Computed values

compound, case, functional, remark, "Zr 3d5/2 BE (vs. E_vac, one-point calibration to experiment) [eV]"
"bare, unpassivated (001) surface of the monoclinic polymorph of ZrO2", surface Zr atom (bonded to 6 O; 1.1 Å below the surface's top heavy atom; one of 4 alike), HSE06 ΔSCF on r2SCAN+rVV10 geometries, "its lab check passed, but had no case like this; the surface is metastable, as it has a lower form; its calibration, in a metal, may not carry over; less sure for a transition metal in a compound", 187.13